Calculations on MgZr3N4 (Pm-3m) with r2SCAN meta-GGA yield a net magnetic moment of 0.00 μB per atom.
Calculations on AlBeBa2O3N (#12) with r2SCAN+rVV10 yield a net magnetic moment of 0.00 μB per atom.
With r2SCAN+rVV10, we obtain for Al2CdCsAs3 (#40) a net magnetic moment of 0.00 μB per atom.
Calculations on AlTaHf2C2 (#194) with r2SCAN meta-GGA yield a net magnetic moment of 0.00 μB per atom.
With r2SCAN meta-GGA, we obtain for Hf3ScN4 (#164) a net magnetic moment of 0.00 μB per atom.
With r2SCAN meta-GGA, we obtain for BaAl2As2 (P21/c) a net magnetic moment of 0.00 μB per atom.
Calculations on Hf2TiNb4C5 (P-1) with r2SCAN meta-GGA yield a net magnetic moment of 0.00 μB per atom.
Calculations on CuAu-I AlInAs2 with r2SCAN+rVV10 yield a net magnetic moment of 0.00 μB per atom.
Calculations on ZnCu4Ni (#51) with r2SCAN meta-GGA yield a net magnetic moment of 0.00 μB per atom.
With r2SCAN meta-GGA, we obtain for Al6Tl4SiO13 (#120) a net magnetic moment of 0.00 μB per atom.
Calculations on Al3In2Y3O12 (#230) with r2SCAN meta-GGA yield a net magnetic moment of 0.00 μB per atom.
With r2SCAN meta-GGA, we obtain for Al3O7P (#5) a net magnetic moment of 0.00 μB per atom.